DFT results

Calculations on LuCuSe2 [P3m1] with DD-r2SCANH with spin-orbit coupling yield a computed band-gap energy of 2.05 eV.

With r2SCAN, we obtain for Lu2O2Te [P-3m1] a density ρ of 9.49 g/cm³, an energy above the convex hull of competing phases of 89 meV per atom and an atomization energy per atom of 6.40 eV/atom.

Calculations on Li7Co3O10 [C2/m] with r2SCAN+U yield an E_form of -1.62 eV/atom.

With r2SCAN, we obtain for ThRh2Sn [I4/mmm] (ISPIN = 1) a density ρ of 11.59 g/cm³, an atomization energy per atom of 5.73 eV/atom and a Fermi-level density of states of 0.708 per eV per atom.